We ran PET-OMat-S+D3(BJ) (machine-learned potential) on a 2D sheet of alpha-hafnium nitride chloride (layer count 2) and found that its energy of cleavage is 0.26 J/m².

We ran LDA on a 2D sheet of MoSeTe [C2/m, No. 12] (layer count 2) and found that its energy of cleavage is 0.24 J/m².

When a sheet of Sb2Te3 [Pnma] (2 layers) is calculated with PET-OMat-S+D3(BJ) (machine-learned potential), the energy of cleavage is 0.52 J/m².

When a 2D sheet of Sn2SSe3 [C2/m, No. 12] (layer count 2) is calculated with PET-MAD-S 1.6+D3(BJ) (machine-learned potential), the energy of cleavage is 0.31 J/m².

We ran LDA on a sheet of GeSb2STe3 [R3m] (1 layer) and found that its energy of cleavage is 0.38 J/m².

We ran PET-MAD-S 1.6+D3(BJ) (machine-learned potential) on a sheet of TaIrTe4 [Pmn21] (1 layer) and found that its energy of cleavage is 0.44 J/m².

When a sheet of ZnBi2Se4 [R-3m] (2 layers) is calculated with PET-MAD-S 1.6+D3(BJ) (machine-learned potential), the energy of cleavage is 0.38 J/m².

When a sheet of SnZnSe2 [R3m] (1 layer) is calculated with PBE+D3(BJ), the energy of cleavage is 0.35 J/m².

We ran PET-OMat-S+D3(BJ) (machine-learned potential) on a 2D sheet of HfSn3S8 [C2/m, No. 12] (layer count 2) and found that its energy of cleavage is 0.34 J/m².

We ran PET-OMAD-S+D3(BJ) (machine-learned potential) on a 2D sheet of BiSbSTe2 [R3m, No. 160] (layer count 3) and found that its energy of cleavage is 0.92 J/m².

We ran PBE+D3(BJ) on a 2D sheet of Pt3Te2 [I4/mmm, No. 139] (layer count 4) and found that its energy of cleavage is 0.81 J/m².

We ran PBE+D3(BJ) on a 2D sheet of Mo2SSe2Te [P2_1/m, No. 11] (layer count 2) and found that its energy of cleavage is 0.53 J/m².